1. a-InGaO (In:Ga = 2:1), In atom (with a share of the trapped electrons; neighbours O at 2.06, 2.08, 2.29, 2.29 and 2.55 Å; nearest metal In at 2.83 Å; 2.67 Å from the defect) at interstitial H (charge -1; as a hydroxyl; nearest metals Ga at 2.5 Å, In at 2.6 Å, In at 2.7 Å, Ga at 2.8 Å and In at 3.5 Å): r2SCAN ΔSCF (remark: not checked against measurements; a learned potential made the glass; it may ionize in a larger cell; metals trap two of the electrons, and in HSE06 such forms are almost never as stable as charge +1; without the cell's charged background, about 0.2 eV higher per unit of positive charge) In 3d BE shift vs. mean In BE of the defect-free film -0.39 eV
2. a-InGaO (In:Ga = 1:1), In atom (neighbours O at 2.03, 2.14, 2.17, 2.21 and 2.61 Å; H at 1.85 Å; nearest metal In at 3.20 Å; 1.85 Å from the defect) at an O vacancy holding two H (charge 0; as two H on metals; the missing O was bonded to 3 Ga; nearest metals Ga at 1.6 Å, Ga at 2.1 Å, Ga at 2.4 Å, In at 3.3 Å and Ga at 3.4 Å): HSE06 ΔSCF on r2SCAN geometries (remark: not checked against measurements; a learned potential made the glass; includes a lasting rearrangement of the glass) In 3d BE shift vs. mean In BE of the defect-free film -0.35 eV
3. a-InZnO (In:Zn = 2:1), In atom (with a share of the trapped electrons; neighbours O at 2.11, 2.12, 2.18 and 2.28 Å; nearest metal Zn at 3.07 Å; 2.79 Å from the defect) at interstitial H (charge -1; as a hydroxyl; nearest metals Zn at 2.4 Å, Zn at 2.7 Å, Zn at 2.7 Å, In at 2.8 Å and In at 2.9 Å): HSE06 ΔSCF on r2SCAN geometries (remark: not checked against measurements; a learned potential made the glass; it may ionize in a larger cell; metals trap two of the electrons, and in HSE06 such forms are almost never as stable as charge +1; includes a lasting rearrangement of the glass; without the cell's charged background, about 0.2 eV higher per unit of positive charge) In 3d BE shift vs. mean In BE of the defect-free film -0.35 eV
4. a-InZnO (In:Zn = 5:1), In atom (with a share of the trapped electrons; neighbours O at 2.07, 2.15, 2.26, 2.33 and 2.37 Å; nearest metal In at 2.89 Å; 4.11 Å from the defect) at interstitial H (charge -1; as a hydroxyl; nearest metals In at 2.5 Å, In at 2.5 Å, In at 2.6 Å, In at 2.9 Å and In at 2.9 Å): r2SCAN ΔSCF (remark: not checked against measurements; a learned potential made the glass; the structure isn't a minimum in HSE06; it may ionize in a larger cell; metals trap two of the electrons, and in HSE06 such forms are almost never as stable as charge +1; includes a lasting rearrangement of the glass; without the cell's charged background, about 0.2 eV higher per unit of positive charge) In 3d BE shift vs. mean In BE of the defect-free film -0.43 eV
5. amorphous phase of In-Ga-Zn-O with 3:2:1 cation stoichiometry, In atom (with a share of the trapped electrons; neighbours O at 2.04, 2.08, 2.18 and 2.24 Å; H at 2.27 Å; nearest metal In at 2.97 Å; 2.27 Å from the defect) at an O vacancy holding one H (charge -1; as H on metal; the missing O was bonded to 1 In, 2 Ga and 1 Zn; nearest metals Ga at 1.8 Å, Ga at 2.2 Å, In at 2.5 Å, Ga at 3.0 Å and Zn at 3.2 Å): HSE06 ΔSCF on r2SCAN geometries (remark: not checked against measurements; a learned potential made the glass; it may ionize in a larger cell; metals trap two of the electrons, and in HSE06 such forms are almost never as stable as charge +1; includes a lasting rearrangement of the glass; without the cell's charged background, about 0.2 eV higher per unit of positive charge) In 3d BE shift vs. mean In BE of the defect-free film -0.14 eV
6. a-InGaO (In:Ga = 3:1), In atom (neighbours O at 2.09, 2.14, 2.21, 2.24 and 2.28 Å; H at 1.84 Å; nearest metal Ga at 3.09 Å; 1.84 Å from the defect) at an O vacancy holding two H (charge 0; as two H on metals; the missing O was bonded to 3 In and 1 Ga; nearest metals In at 2.1 Å, Ga at 2.2 Å, In at 2.3 Å, In at 2.4 Å and In at 3.3 Å): r2SCAN ΔSCF (remark: not checked against measurements; a learned potential made the glass) In 3d BE shift vs. mean In BE of the defect-free film -0.34 eV
7. amorphous InGaZnO4, nearest metal to an H on metal at an O vacancy holding one H (charge -1; with two electrons trapped on metals): LAK ΔSCF on r2SCAN geometries (remark: not checked against measurements; a learned potential made the glass; without the cell's charged background, about 0.2 eV higher per unit of positive charge; most sites may ionize in a larger cell; some sites include a lasting rearrangement of the glass; most sites are probably less stable than at charge +1) mean shift in In 3d core-electron binding energy (ΔCEBE) across 16 sites where the atom is indium, measured from that element's average in the defect-free film -0.18 eV, lowest In 3d binding energy shift among 16 In sites with respect to the In average in the defect-free film -0.66 eV, In 3d core-level shift (CLS) from the mean In 3d BE of the defect-free film, maximum across the 16 sites that are In 0.34 eV, average In 3d BE shift for the 7 sites with 4 O and 1 H nearest neighbors (vs. the In mean in the defect-free film) -0.14 eV, average In 3d BE shift for the 7 sites with 5 O and 1 H nearest neighbors (vs. the In mean in the defect-free film) -0.27 eV
8. amorphous phase of In-Ga-Zn-O with 2:1:3 cation stoichiometry, In atom (neighbours O at 2.03, 2.05, 2.11 and 2.12 Å; nearest metal Zn at 3.15 Å; 2.53 Å from the defect) at interstitial H (charge +1; as a hydroxyl; nearest metals In at 2.5 Å, In at 2.7 Å, In at 2.8 Å, Zn at 2.9 Å and Zn at 3.1 Å): HSE06 ΔSCF on r2SCAN geometries (remark: not checked against measurements; a learned potential made the glass; without the cell's charged background, about 0.2 eV higher per unit of positive charge) In 3d BE shift vs. mean In BE of the defect-free film 0.67 eV